HfO2 in the P21/c phase with Zr/(total cations) = 75% and the dopants filling adjacent cation sheets one at a time perpendicular to the polar cell's a axis, supercell of Zr24Hf8O64, σij = 0 for all components by r²SCAN+rVV10 => average clamped static dielectric constant 19.2, smallest principal static relative permittivity, strain-clamped 15.6, second-largest principal static permittivity at constant strain 20.1, largest principal static dielectric constant at fixed strain 21.8
adsorbed PH3 on β-Ga2O3(010) after fluorination to 2.9 terminal plus 8.7 bridging F per nm², undissociated, 0.73 molecules/nm² by r²SCAN+rVV10 (remark: the surface is metastable, as it has a lower form; a bond of the surface opens) => deformation energy of the substrate 0.77 eV, adsorbate deformation energy 0.23 eV, adsorbate-surface interaction energy relative to the deformed fragments -2.47 eV, dispersion component of the adsorption energy from the nonlocal correlation functional -0.16 eV, ΔZPE_ads 0.13 eV, ω_max of the adsorbate (harmonic) 2542 cm-1
SiOCN glass (H atomic fraction 11%, model stoichiometry Si40O40N18C10H14), reaction Si-N + NH3 → Si-NH2 + H-N of one molecule with one Si-N bond, for cleavage of one typical 1.77 Å bond between the Si under attack (bound to 1 O, 2 N, 1 C) and the departing N (bound to 3 Si, at 107° and 122° to that bond) by r²SCAN on r²SCAN+rVV10 geometries (remark: barely checked against measurements; the glass is a bond-switching model; other bonds change too; probably about 0.2 eV too low, to judge by coupled cluster on molecules; includes the molecule's move from another atom, where it may react more easily; leaves out any barrier to the bond's final parting) => activation energy relative to the molecule's lowest-energy state next to the bond 2.00 eV
electron-attachment-induced fragmentation of vapor-phase ZrF2(OH)2 into ZrF(OH)2⁻ and neutral F by ωB97M-V//ωB97X-D3(BJ) (remark: not checked against measurements) => thermochemical onset at 0 K 6.25 eV
IrSi (Pnma), freestanding [010]-oriented nanowire, 0.74 nm in diameter,, modeled as a periodic Ir5Si5 cell of 10 atoms by RPBE on rescaled r²SCAN geometries (remark: not checked against measurements) => formation energy per atom relative to the parent bulk crystal at 0 K 1.050 eV atom⁻¹, excess energy normalized by the nominal surface area at 0 K 2.17 J m-2
(0001)-oriented α-Al2O3 with its surface hydroxylated to 15.3 bridging OH per nm², P atom (bonded to 5 F, and to O of the surface) of intact adsorbed PF5, surface coverage 0.73 nm⁻² by HSE06 ΔSCF on r²SCAN+rVV10 geometries (remark: its lab check passed, but had no case like this; at best metastable, as a reacted form is lower; a bond of the surface opens) => P 2p3/2 XPS binding energy referred to the vacuum level of the surface before adsorption and calibrated to a single measured peak 140.88 eV
splitting of CH3CH* into co-products CH3* and CH* on the (110) face of tungsten by optB88-vdW//rev-vdW-DF2 (remark: the same calculation in rev-vdW-DF2 missed its lab check) => forward barrier Ea,fwd, referenced to the adsorbed reactant 0.87 eV
the reaction MoO2Cl2* + H* → MoO2Cl* + HCl* on Mo(321) by optB88-vdW//rev-vdW-DF2 (remark: this method puts whole depositions too far uphill) => ΔE_rxn (species adsorbed separately) 2.13 eV